First-principles data

ZnInGaO4 (R3m), Mg on Ga's site, ordered model, charge -1; r2SCAN; on-site force constant of Mg (softest direction): 11.7 eV/Å²; on-site force constant of Mg (intermediate direction): 13.9 eV/Å²; on-site force constant of Mg (stiffest direction): 13.9 eV/Å²
baddeleyite-type HfO2, magnesium-on-hafnium substitution, net charge -2 e; HSE06; on-site force constant of Mg (softest direction): 6.6 eV/Å²; on-site force constant of Mg (intermediate direction): 8.0 eV/Å²; on-site force constant of Mg (stiffest direction): 9.5 eV/Å²
ZnSe, magnesium-on-zinc substitution, neutral charge state; r2SCAN; on-site force constant of Mg (in any direction): 6.9 eV/Å²
InP, interstitial magnesium, net charge +2 e; HSE06; on-site force constant of Mg (in any direction): 6.4 eV/Å²